Simulation summary

Task: estimate the r2SCAN result for Pd3Bi4 (space group C2/m).
Answer: interband ε2 (0.5 eV) 86, interband ε2 (0.75 eV) 57, interband ε2 (1 eV) 44, interband ε2 (1.25 eV) 39, interband ε2 (1.5 eV) 35 and interband ε2 (2 eV) 23

Task: estimate the r2SCAN result for Mg3Pt2Sn (space group Pmc21).
Answer: interband ε2 (3 eV) 7.9 and interband ε2 (5 eV) 5.7

Task: estimate the r2SCAN result for RbNaTl4 (space group P6/mmm).
Answer: interband ε2 (0.5 eV) 12, interband ε2 (0.75 eV) 13, interband ε2 (1 eV) 23, interband ε2 (1.25 eV) 32, interband ε2 (1.5 eV) 28 and interband ε2 (2 eV) 21

Q: What does r2SCAN give for MgNbRuRh (space group F-43m)?
A: The interband ε2 (3 eV) is 26 and the interband ε2 (5 eV) is 11.